Relaxed structures from a DFT study of B on Mg's site next to Ti on Mg's site in MgO (Fm-3m)

They can include metastable forms, forms that only their symmetry keeps from distorting, and reference structures, such as a clean host or a free molecule. Many lattices were held, and may come from another functional. Learned potentials proposed many of the starting structures, and made any amorphous part.

A supercell with the defect (1 B, 78 Mg, 80 O and 1 Ti atoms, charge -1, net moment 2 μB), relaxed in HSE06:
160
Lattice="4.2038 8.4076 -8.4076 8.4076 8.4076 4.2038 8.4076 -8.4076 4.2038" pbc="T T T"
Mg 6.256 8.401 -6.357
O 6.314 6.299 -6.295
Mg 8.424 6.309 -6.291
O 8.435 8.405 -6.282
Mg 4.223 6.338 -6.169
O 8.345 2.139 -4.207
Mg 10.552 2.053 -4.204
O 12.605 2.232 -4.202
Mg 4.195 4.198 -4.181
O 6.291 4.216 -4.202
Mg 8.409 4.193 -4.205
O 10.492 4.214 -4.204
Mg 12.611 4.211 -4.202
Mg 6.317 6.314 -4.187
O 8.41 6.302 -4.199
Mg 10.51 6.299 -4.203
O 6.325 8.405 -4.173
Mg 8.402 8.411 -4.21
O 10.515 8.41 -4.201
O 8.414 10.523 -4.206
Mg 10.502 10.505 -4.208
O 10.527 12.639 -4.206
B 12.443 15.855 -4.205
O 4.199 6.284 -4.149
Mg 10.57 0.019 -2.155
Mg 12.614 2.033 -2.164
Mg 6.292 0.003 -2.092
O 8.362 -0.001 -2.073
O 2.101 2.092 -2.098
Mg 4.19 2.091 -2.082
O 6.295 2.106 -2.097
Mg 8.407 2.088 -2.118
O 10.508 2.094 -2.101
O 14.714 2.094 -2.1
O 4.199 4.196 -2.091
Mg 6.303 4.2 -2.1
O 8.407 4.195 -2.106
Mg 10.521 4.187 -2.115
O 12.609 4.214 -2.089
Mg 14.699 4.189 -2.113
O 16.819 4.211 -2.096
O 6.307 6.302 -2.1
Mg 8.416 6.294 -2.115
O 10.514 6.303 -2.111
Mg 12.61 6.299 -2.105
O 14.7 6.305 -2.107
Mg 16.795 6.32 -2.108
Mg 6.309 8.411 -2.1
O 8.417 8.41 -2.117
Mg 10.517 8.408 -2.111
O 12.609 8.411 -2.112
Mg 14.694 8.41 -2.118
Mg 8.407 10.522 -2.112
O 10.514 10.521 -2.114
Mg 12.607 10.508 -2.092
O 14.696 10.517 -2.107
Mg 16.817 10.499 -2.089
Mg 10.509 12.61 -2.09
O 12.609 12.627 -2.101
Mg 14.72 12.617 -2.101
O 12.624 -0.015 -1.894
O 8.415 6.281 -0.052
Mg 8.417 8.422 -0.061
O 10.51 -4.202 0.003
Mg 6.317 -2.113 0.006
O 8.406 -2.105 0.001
Mg 10.497 -2.093 0.026
O 2.292 -0.019 0.005
Mg 4.255 0.014 0.009
O 6.314 0.002 0.013
Mg 8.41 0.002 -0.007
O 10.489 -0.003 0.025
Mg 2.036 2.026 0.005
O 4.228 2.117 0.01
Mg 6.309 2.11 -0.001
O 8.407 2.107 0.001
Mg 10.52 2.093 -0.007
O 12.609 2.116 0.028
Mg 14.703 2.092 -0.009
Mg 4.191 4.192 0.006
O 6.311 4.211 0.002
Mg 8.416 4.192 -0.021
O 10.509 4.201 -0.003
Mg 12.609 4.188 -0.011
O 14.71 4.199 -0.003
Mg 16.806 4.217 -0.007
Mg 6.3 6.315 -0.02
Mg 10.527 6.309 -0.019
O 12.611 6.301 -0.004
Mg 14.688 6.296 -0.006
O 16.754 6.312 -0.004
Ti 18.939 6.422 -0.001
O 10.531 8.405 -0.033
Mg 12.596 8.411 0.007
O 14.668 8.415 -0.007
Mg 16.68 8.438 -0.004
O 18.574 8.469 -0.002
Mg 10.497 10.499 0.012
O 12.601 10.519 0.001
Mg 14.689 10.531 0.003
Mg 12.612 0.016 0.064
O 8.423 8.39 1.9
Mg 8.433 6.332 1.967
O 4.208 -4.205 2.101
Mg 6.319 -4.22 2.114
O 8.409 -4.193 2.09
Mg 10.496 -4.22 2.12
O 6.313 -2.104 2.108
Mg 8.405 -2.107 2.104
O 10.504 -2.102 2.112
Mg 12.606 -2.112 2.119
Mg 6.31 -0.001 2.11
O 8.402 0.002 2.106
Mg 10.501 0.001 2.109
O 12.606 0.001 2.119
Mg 4.194 2.095 2.095
O 6.315 2.112 2.109
Mg 8.412 2.098 2.089
O 10.506 2.106 2.108
Mg 12.616 2.111 2.109
O 14.717 2.105 2.101
Mg 6.306 4.201 2.09
O 8.411 4.215 2.098
Mg 10.519 4.207 2.1
O 12.616 4.207 2.104
Mg 14.715 4.201 2.1
O 16.822 4.217 2.092
O 6.312 6.302 2.084
O 10.521 6.297 2.092
Mg 12.622 6.31 2.094
O 14.708 6.301 2.102
Mg 16.798 6.322 2.104
O 18.921 6.303 2.12
O 12.63 8.404 2.091
Mg 10.462 8.4 2.162
O 10.522 -4.192 4.208
O 8.405 -2.097 4.203
Mg 10.507 -2.107 4.204
O 12.611 -2.105 4.204
Mg 8.405 -0.004 4.201
O 10.498 0.002 4.195
Mg 12.618 0.002 4.212
O 14.703 -0.004 4.182
O 8.407 2.095 4.202
Mg 10.526 2.095 4.205
O 12.618 2.102 4.205
Mg 14.729 2.091 4.211
O 16.821 2.117 4.175
Mg 8.436 4.122 4.202
O 10.534 4.191 4.204
Mg 12.632 4.19 4.21
O 14.722 4.194 4.205
Mg 16.818 4.192 4.214
O 8.587 6.141 4.194
Mg 10.639 6.335 4.206
O 12.661 6.28 4.209
O 12.564 -0.001 6.272
O 14.715 2.094 6.305
Mg 14.776 0.019 6.358
Mg 16.82 2.034 6.372
